At the r2SCAN+rVV10 level, a top Al atom (originally bonded to 3 F and 3 O) carrying 1 CH3CN on fluorinated α-Al2O3(0001) with 10.2 F/nm² (in a rebuilt form of the surface, 1.37 nm² cell) (remark: the surface has many rebuilt forms, and lower ones may exist) shows an atoms-in-molecules (AIM) Bader charge of Al of 2.62 e, a total ligand charge by Bader partitioning of 0.05 e, an outward shift of the Al atom of 0.05 angstrom, a bond length from the Al atom to its nearest bonded surface atom of 1.77 angstrom and a number of bonds still linking the Al atom to the surface of 5.

According to r2SCAN+rVV10, an interstitial aluminum atom in B1 PbSe has a Bader charge on Al for defect charge state q = +3 of 2.21 e.

According to r2SCAN+rVV10, a neutral Al atom on Ga's site in clean (110)-oriented GaP surface (1.25 nm² cell) has a Bader charge of Al in the top atomic layer of 2.10 e, a second-layer Al Bader charge of 2.19 e, a Bader atomic charge of Al in layer 3 of 2.21 e, a net atomic charge of Al from Bader analysis, fourth atomic layer of 2.21 e and a QTAIM charge of the Al atom in the sixth atomic layer of 2.21 e.

According to r2SCAN+rVV10, the added Al atom (originally bonded to 5 F) carrying 1 OH (the surface has 1 F fewer) on α-AlF3(01-12) with one added AlF3 unit (1.92 nm² cell) has an atoms-in-molecules (AIM) Bader charge of Al of 2.63 e, a total ligand charge by Bader partitioning of -0.83 e, an outward shift of the Al atom of -0.02 angstrom, a bond length from the Al atom to its nearest bonded surface atom of 1.85 angstrom and a number of bonds still linking the Al atom to the surface of 3.